At the PBEsol level, Zn6SSe2Te3 in Pm (+1.5% biaxial strain parallel to (001)) shows a conduction-band effective mass of 0.09 m₀.
At the MS2 level, TaYMgCaO6 in F-43m shows a conduction-band effective mass of 1.21 m₀.
According to PBEsol+D3(BJ), GaInTe2 in P3m1 (remark: doubtful: the gap is so narrow that the bands may be inverted) has a conduction-band effective mass of 0.07 m₀.
According to PBEsol, WMoHf2O10 in Pm (+1% biaxial strain in (001), no Poisson relaxation) (remark: doubtful) has a conduction-band effective mass of 0.84 m₀.
According to LDA, ZnPb2O2Cl2 in C2/m (keeping the Sn2ZnO2Cl2 lattice) has a conduction-band effective mass of 0.41 m₀.
At the PBEsol level, Si3C4 in C2/m shows a conduction-band effective mass of 0.40 m₀.
At the PBEsol level, ZnSiCl6 in R-3 shows a conduction-band effective mass of 0.51 m₀.
At the r²SCAN level, Ga2Zn3Se6 in R3 (-1% biaxial strain parallel to (10-10)) shows a conduction-band effective mass of 0.18 m₀.
According to PBEsol, Al4InAsSb4 in Imm2 (remark: doubtful) has a conduction-band effective mass of 0.07 m₀.
According to vdW-DF, C2H8IN in C2/m has a conduction-band effective mass of 0.87 m₀.
According to r2SCAN+D4, K3Na2AuO2Te in P-4m2 (+2% biaxial strain in the (001) plane, other dimensions held) has a conduction-band effective mass of 1.03 m₀.
According to PBEsol, K3SeO4F in P-43m (on the lattice of K3TeO4F) has a conduction-band effective mass of 0.63 m₀.